First-principles data

GFN1-xTB (tight binding) gives SiGe [Pm] (+1.6% uniaxial strain along [010]) (remark: doubtful: the gap is so narrow that the bands may be crossed or inverted) a theoretical energy band gap of 0.03 eV. Experimentally, Si0.5Ge0.5 (alloy, amorphous) has an optical gap of 1.45 eV (film, hydrogenated a-Si,Ge:H, about 50 at.% Ge, glow discharge, Tauc plot).